Simulation summary

MnS, (001) surface slab, t ≈ 12 Å, outermost Mn atoms replaced with Ni | PBEsol | theoretical energy band gap: 0.0 eV
ordered BiSbS1.5Te1.5, substitutional Pb on the Sb site (Pb_Sb) (site 1 of 2) in a sheet, substituted fraction x = 1/4 | PBE (remark: doubtful) | total magnetic moment per cell: 0.331 μB | largest on-site spin moment: 0.041 μB
TiNbS4 (P-1) | PBE+D3(BJ) | volume: 18 A^3/atom
gamma′-Pt3Al, substitutional In on the Al site (In_Al), substituted fraction x = 1/8 | PBE | density of states N(E) averaged over approximately E_F ± 0.4 eV: 0.621 states/eV per atom
Ni3In2Bi2 (C2/m) | PBE | density of states N(E) averaged over approximately E_F ± 0.2 eV: 0.500 states/eV per atom
VIr3 (I4/mmm), neutral Ir-on-V antisite, 32-atom cell, Ir-rich | SevenNet-0 (machine-learned potential) | defect formation energy: 0.3 eV
ordered CdS0.4Se0.4Te0.2(100) surface (I-4m2, No. 119), 4.3 Å thick film | PBEsol | surface energy γ: 0.3 J m-2
GaAlNP (P3m1, No. 156) | PBEsol | volume: 15 A^3/atom